formula; symmetry; system; theory; result; lab value
BiSbSeTe2; C2/m; sheet, 2 layers; MACE-MPA-0+D3(BJ) (machine-learned potential); cleavage energy 0.43 J/m2; -
theta-Al2O3; C2/m; (100) surface, 22.7 Å film; rigid-ion Morse (force field); surface energy 1.73 J/m2; Al2O3 (phase not stated): mean surface energy 0.905 J/m² (polycrystal)